Calculated properties

Crystal  Space group  Case  Functional  Remark  Electronic density of states near the Fermi level (within about 0.2 eV) [states/eV per atom]
K2Au3(100) surface  Immm  4.8 Å thick film  r2SCAN  doubtful  0.229